Calculated properties

crystal; space group; functional; calculated E_gap [eV]
Ca₈Sn₂Te₉; R-3m; hybrid DFT (HSE06); 0.6
barium platinate (BaPtO₃); Pbca; hybrid DFT (HSE06); 3.7